Task: estimate the r²SCAN+rVV10 result for an S vacancy plus F close to the interface between amorphous HfO$_{2}$ and a WS$_{2}$ monolayer (at a depth of 1.5 Å in single-layer WS$_{2}$ from interface 1) (remark: one site in one model; not checked against measurements).
Answer: binding energy (positive if bound) relative to interstitial F 0.9 Å into the amorphous HfO2 (Fermi level at the VBM of monolayer WS2) 1.68 eV and binding energy (positive if bound) relative to interstitial F 0.9 Å into the amorphous HfO2 (Fermi level at mid-gap of monolayer WS2) -0.03 eV